| Formula | Symmetry | Method | Voigt–Reuss–Hill shear modulus [GPa] | E_Hill [GPa] | VRH Poisson's ratio | v_L (polycrystal) [km/s] | Speed of sound (shear waves, polycrystal) [km/s] | θ_D^el [K] |
|---|---|---|---|---|---|---|---|---|
| Rh₂CdGa₃ | Fmmm | PET-MAD-S 1.6 (machine-learned potential) | 52.22 | 135.7 | 0.299 | 4.707 | 2.520 | 321.2 |